First-principles data

Task: estimate the r²SCAN result for SrNi2Ga2 (Fddd, orthorhombic).
Answer: CIELAB lightness L* 76, CIELAB red-green coordinate a* 5, CIELAB b* 3 and C* (CIELAB color) 6

Task: estimate the r²SCAN result for ScCu8Au3 (P3m1, trigonal).
Answer: NN Cu–Cu separation 2.41 Å, shortest Cu–Au bond length 2.81 Å and shortest Sc–Cu bond length 2.84 Å

Q: What does r2SCAN+rVV10 give for the 121Sb Mössbauer spectrum of K3ScSb2 (Ibam)?
A: The Sb isomer shift relative to InSb is 1.19 mm/s, the Mössbauer quadrupole coupling of antimony is -2.62 mm/s, the Vzz at the Sb nucleus is 5.99 ×10²¹ V/m² and the η of the EFG at Sb is 0.23.

Task: estimate the r²SCAN result for Zn17In2 (R-3m, rhombohedral).
Answer: mean atomic volume 16.1 A^3/atom

Q: What does r2SCAN+rVV10 give for C19H17N (P21, monoclinic)?
A: The C 2p PDOS per atom integrated over occupied states is 2.9, the DOS-weighted average of E − E_VBM over occupied C 2p states is -4.80 eV, the H 1s PDOS per atom integrated over occupied states is 0.7, the DOS-weighted average of E − E_VBM over occupied H 1s states is -5.72 eV, the N 2p PDOS per atom integrated over occupied states is 3.6 and the DOS-weighted average of E − E_VBM over occupied N 2p states is -3.29 eV.

Q: What does r2SCAN+rVV10 give for La2ZrSe5 (Pnma)?
A: The mh* along c is 0.35 m_0, the hole mass along the b-axis is 0.48 m_0 and the hole mass along the a-axis is 1.1 m_0.

Q: What does r²SCAN give for Na3PdRh3S8 (R-3m, rhombohedral)?
A: The electron density-of-states effective mass is 1.2 m_0, the effective DOS Nc (T = 300 K) is 3.3e+19 per cm³, the energy offset of the second conduction band from the first is 0.57 eV, the effective mass (holes) is 1.9 m_0, the density of states effective mass of holes is 7.4 m_0 and the VB effective density of states at 300 K is 5e+20 per cm³.

Q: What does r2SCAN+rVV10 give for Cs5CuO2Se (P4/mmm, tetragonal)?
A: The C11 is 40.6 GPa, the C12 is 9.6 GPa, the C13 is 16.7 GPa, the C33 is 45.2 GPa, the C44 is 5.8 GPa and the C66 is 6.0 GPa.

Task: estimate the r²SCAN result for V5W3 (Cmmm).
Answer: reflectivity for light of wavelength 450 nm 53 %, reflectivity for light of wavelength 550 nm 56 %, reflectivity for light of wavelength 633 nm 57 % and reflectivity for light of wavelength 650 nm 58 %

Q: What does r²SCAN give for Cs3RbCd2H8 (P-3m1, trigonal)?
A: The mean atomic volume is 23.6 A^3/atom.

Task: estimate the r²SCAN result for B2 ScZn (Pm-3m, cubic).
Answer: imaginary part of the interband dielectric function at 3 eV 13 and imaginary part of the interband dielectric function at 5 eV 7.8

Q: What does r²SCAN give for K2Cd2TeO6 (C2/m, monoclinic)?
A: The electron density-of-states effective mass is 0.40 m_0, the effective DOS Nc (T = 300 K) is 6.3e+18 per cm³, the energy offset of the second conduction band from the first is 3.32 eV, the effective mass (holes) is 8.5 m_0, the density of states effective mass of holes is 14 m_0 and the VB effective density of states at 300 K is 1.3e+21 per cm³.